Simulation summary

Ba2TmNbO6 (space group I4/m) | GGA-PBE (remark: 4f levels left out) | calculated least direct gap 3.11 eV
Ba<sub>5</sub>PHF<sub>8</sub> (space group P4mm, no. 99) | HSE | calculated band gap 2.78 eV
MgZn2N2 (space group P-3m1) | HSE | calculated least direct gap 1.46 eV | density 5.56 g/cm³
NaLiY<sub>2</sub>O<sub>4</sub> (space group Pmma, no. 51) | r²SCAN | calculated band gap 5.04 eV